Computed values

MACE-MPA-0 (machine-learned potential) predicts that LaYSc8Ni10 (I4/mmm) has a shear modulus (Hill average) of 37.90 GPa, a Young's modulus (Hill average) of 100.9 GPa, a highest zone-centre vibration of the computed cell of 233.7 cm⁻¹, an energy of mixing from YSc4Ni5 and LaSc4Ni5 in the P4/mmm structure of 5.744 meV/atom, a Poisson's ratio (Hill average) of 0.331 and a longitudinal speed of sound in a polycrystal of 5.098 km/s.
rMS-RPBEl gives a neutral B monovacancy (site 2 of 2) in VCrB2 (Amm2) (28 atoms/cell) a density of states within about 0.4 eV of the Fermi level of 0.453 states/eV per atom.
BLYP predicts that a neutral native S interstitial in Pb8SSe7 (Pmmm) (32-atom supercell, elemental reference states) (remark: doubtful: it includes the strain energy of another functional's geometry) has a formation energy of 2.20 eV.
DFT-r2SCAN predicts that Si-site vanadium in β-MoSi2 (P6_222) (1 of 18 replaced) (remark: doubtful: the moment doesn't fit the electron count, so bands are partly filled on this k-mesh) has a calculated gap between filled and empty levels of 0.000 eV.